r2SCAN+D3(BJ) gives SO2 (Aea2) (+1% uniaxial strain along [010]) a CBM effective mass of 2.44 m_0.
r2SCAN+rVV10 predicts that C6H12N2PdS4 (P-1) (at 4.5 GPa) (remark: doubtful) has a CBM effective mass of 2.39 m_0.
optB88-vdW gives GeFBr (C2/m) (remark: doubtful) a CBM effective mass of 0.65 m_0.
DFT (PBEsol) gives NaGeBiTe3 (P3m1) (+1% uniaxial strain along [0001]) a CBM effective mass of 0.15 m_0.
r2SCAN meta-GGA gives ZrTi2Pt3Si3 (P3m1) (-1% biaxial strain in the (0001) plane) a CBM effective mass of 0.50 m_0.
HSE06 hybrid DFT gives rhombohedral perovskite GaLaO3 (+5.4% shear strain between [0001] and [1-100]) a CBM effective mass of 0.45 m_0.
r2SCAN meta-GGA gives CaGa2Se2Te2 (Cccm) (+2.4% biaxial strain in the (001) plane) a CBM effective mass of 0.36 m_0.
HSE06+D3(BJ) gives C20F14N4 (P-1) (at 3 GPa) (remark: doubtful) a CBM effective mass of 3.03 m_0.
LDA (VWN) predicts that CaAt2 (P-3m1) (+1% biaxial strain in the (0001) plane) has a CBM effective mass of 0.20 m_0.
DFT (PBEsol) gives cristobalite-type GeO2 (P4_12_12) (-0.8% uniaxial strain along [110]) a CBM effective mass of 0.45 m_0.
DFT (PBEsol) predicts that ZnN2O6 (Pa-3) (-2.4% uniaxial strain along [110], other dimensions held) (remark: doubtful) has a CBM effective mass of 7.27 m_0.
LMBJ gives AlBaBO3F2 (P6_3/m) (at 4 GPa) a CBM effective mass of 1.19 m_0.
r2SCAN meta-GGA gives K2TeI6 (I4/m) a CBM effective mass of 0.57 m_0.
SCAN+rVV10 predicts that AgAuSrO2 (C2/c) has a CBM effective mass of 0.96 m_0.
HSE06 hybrid DFT predicts that PbRbCl3 (R-3c) (on the lattice of RbPbBr3) has a CBM effective mass of 0.50 m_0.
SCAN+rVV10 gives LaInS2 (R-3m) a CBM effective mass of 1.41 m_0.
r2SCAN meta-GGA gives ZnMgSr4Sb4 (Cm) (-1.5% biaxial strain in the (001) plane) a CBM effective mass of 0.30 m_0.
DFT (PBEsol) predicts that NaBaSnNbO6 (F-43m) has a CBM effective mass of 0.38 m_0.
TASK gives As2SeSBr2 (Pm) a CBM effective mass of 0.51 m_0.
r2SCAN meta-GGA gives Ca3In3Si2TaO14 (P321) (on the lattice of Ca3Ga3Si2TaO14) a CBM effective mass of 0.56 m_0.
r2SCAN+D3(BJ) gives PbSrCl6 (R-3m) (on the lattice of SrPtCl6) a CBM effective mass of 0.20 m_0.
DFT (PBEsol) predicts that TlCs2Cl5 (I4mm) (+0.75% uniaxial strain along [110]) has a CBM effective mass of 0.61 m_0.
r2SCAN+D3(BJ) gives C6H4ClNO (P2_1) (remark: doubtful) a CBM effective mass of 4.09 m_0.
DFT (PBEsol) predicts that Zr3SiO8 (I-42m) has a CBM effective mass of 1.39 m_0.
r2SCAN+D4 predicts that C4O2Se4 (P2_1/c) has a CBM effective mass of 2.35 m_0.
PBEsol+D3(BJ)+SOC gives Ca2AsI (P3m1) (+3.38% shear strain between [0001] and [1-100]) (remark: doubtful) a CBM effective mass of 0.76 m_0.
r2SCAN+rVV10 predicts that ICl3 (P-1) (at 1 GPa) (remark: doubtful) has a CBM effective mass of 0.60 m_0.
HSE06 hybrid DFT predicts that MnTl2SiSe4 (I-42m) has a CBM effective mass of 0.31 m_0.
HSE06+D3 predicts that C2H6Zn (P2_1/c) (at 1 GPa) has a CBM effective mass of 1.01 m_0.
r2SCAN+rVV10 gives CoInI3 (C2/m) (remark: doubtful) a CBM effective mass of 2.60 m_0.
r2SCAN meta-GGA predicts that MnBa2P2O8 (C2/m) (+1.6% biaxial strain in the (001) plane, other dimensions held) has a CBM effective mass of 1.24 m_0.
vdW-DF2 gives Ga2BaSe4 (Cccm) (+0.75% biaxial strain in the (010) plane) a CBM effective mass of 0.40 m_0.